compound	symmetry	theory	remark	p-type doping limit above the VBM [eV]	n-type doping limit below the CBM [eV]
O3-NaRhO2	-	r²SCAN with HSE06 band edges	only lower bounds	-2.42	1.08
trigonal Mg3Sb2	-	r²SCAN+rVV10 with HSE06 band edges	-	-0.51	-0.31
Ag2InAlO4	P-3m1	r²SCAN with HSE06 band edges	only lower bounds	-0.53	0.31
Sc2Te3	Fddd	r²SCAN+rVV10 with HSE06 band edges	-	-0.33	-0.63
skutterudite Rh2Ge3Se3	-	r²SCAN with HSE06 band edges	-	-0.98	0.21
AgCu3O2	R-3m	r²SCAN with HSE06 band edges	only lower bounds	-0.14	0.47
Cd3TeS2	Fdd2	r²SCAN+rVV10 with HSE06 band edges	-	-0.06	-0.64
Ca2Al2Sn2O9	Pbcn	r²SCAN with HSE06 band edges	-	1.12	0.14